Computed values

At the r2SCAN level, HfN2 (Pa-3) shows a net spin moment of 0.0 Bohr magnetons per atom.

According to r2SCAN+U, Ba7Cu4Ir4SbO24 (P1, triclinic) (remark: the magnetic order is undecided) has a net spin moment of 0.0 Bohr magnetons per atom.

At the r2SCAN level, Ni4In2N (I41/amd, tetragonal) shows a net spin moment of 0.0 Bohr magnetons per atom.

At the r2SCAN+U level, Li3VO4 (P-43m) shows a net spin moment of 0.0 Bohr magnetons per atom.